Calculated properties

PET-OMat-S (machine-learned potential) run on ordered Hf3Al0.5Ga0.5N (Amm2, orthorhombic), +1.6% [001] uniaxial strain finished: average volume per atom = 16.8 Å3/atom
r2SCAN meta-GGA run on PbSnTe2 (P4/mmm, tetragonal), biaxial ε_∥ = -2.25%, (001) plane finished: c-axis lattice parameter = 6.478 Å, ρ = 7.485 g/cm^3, ⟨d_NN⟩ = 3.154 Å, shortest Pb–neighbor distance in the first coordination shell = 3.154 Å, first-shell Pb bond distance (max.) = 3.239 Å, relative change in the (001) interplanar spacing = 0.128 %